Computed values

Formula; Space group; System; Method; Shortest distance from Pt to the nearest Pt [Å]; Shortest distance from Pt to the nearest Al [Å]; Shortest distance from Al to the nearest Al [Å]
Al; Fm-3m; randomly placed Pt atoms on Al sites, 2.9 per 100 lattice sites; DFT (PBEsol); 3.11; 2.63; 2.68